Simulation summary

Task: estimate the DFT-r2SCAN result for indium gallium zinc oxide (ZnInGaO4) (P2/m, No. 10).
Answer: modulus of elasticity in shear 63 GPa and Young modulus 168 GPa

Q: What does r2SCAN+U give for ZnV2O4(OH)2 (Pnma, No. 62) (remark: the magnetic order is undecided)?
A: The largest local moment is 0.73 Bohr magnetons, the J_s is 0.00 T and the energy of the lowest non-ferromagnetic order relative to the ferromagnetic state is -9 meV per magnetic atom.

Q: What does DFT-r2SCAN give for Ni2HfGa (P63/mmc, No. 194) (elements: metals)?
A: The minimum site-exchange energy of two unlike atoms is 1.40 eV.

Q: What does DFT-r2SCAN give for BaAgAl3 (I4mm)?
A: The compression modulus is 57 GPa.

Q: What does DFT-r2SCAN give for the (231) surface of Be6PbGe5P12 (P1)?
A: The surface formation energy is 1.05 J m-2.

Q: What does DFT-r2SCAN give for Rb(As4O6)(BF4) (F-43m, No. 216)?
A: The E_f is -1.93 eV atom⁻¹.

Task: estimate the r2SCAN, with the LDA for the positron result for antifluorite lithium oxide.
Answer: lifetime of delocalized positrons in the perfect lattice 151 ps

Task: estimate the DFT-r2SCAN result for Zr14N19 (C2/m, No. 12) (remark: the magnetic order is undecided).
Answer: largest local moment 0.15 Bohr magnetons, J_s 0.01 T, magnitude of the spin polarisation P at the Fermi energy 37 % and energy of the lowest non-ferromagnetic order relative to the ferromagnetic state 0.0 meV per magnetic atom

Task: estimate the DFT-r2SCAN result for Ba2Hf6N9 (P-1, No. 2) (no spin).
Answer: mean atomic volume 14.8 Å3/atom

Q: What does r2SCAN+rVV10 give for Er2RhAs2 (P63/mmc, No. 194)?
A: The E_f is -1.40 eV atom⁻¹.

Task: estimate the DFT-r2SCAN result for Sn6As4OS(310) (Pm, No. 6) (remark: perhaps lowered by a distortion).
Answer: surface formation energy 0.34 J m-2

Task: estimate the DFT-r2SCAN result for Mg2Pt4As(001) (P4/mmm, No. 123).
Answer: work function 5.05 eV

Q: What does r2SCAN+rVV10 give for MoB6O12 (R-3, No. 148)?
A: The modulus of elasticity in shear is 30 GPa and the Young modulus is 77 GPa.

Task: estimate the DFT-r2SCAN result for W3Ni2N(211) (P4132, No. 213) (no spin).
Answer: surface formation energy 3.13 J m-2

Q: What does DFT-HSE06 give for LiYAlPN4 (I-4)?
A: The theoretical electronic band gap is 4.66 eV.

Q: What does DFT-r2SCAN give for ordered W0.8Mo0.2(001) (I4/mmm, No. 139)?
A: The work function is 2.92 eV.